Computed values

A (100)-oriented surface of K₂CuVS₄ (Fddd) (5.3 Å film) was studied in GGA-PBEsol, where its magnetic moment per atom equals 0.12 μB/atom.
The (100) surface of U2Pd2In (P4/mbm) (7.5 Å film) was studied in SOGGA, where its magnetic moment per atom equals 0.07 μB/atom.